Formula, Symmetry, Method, Cell volume per atom [Å³ per atom]
Co4Cu5, I4/mmm, GGA-PBEsol, 10.9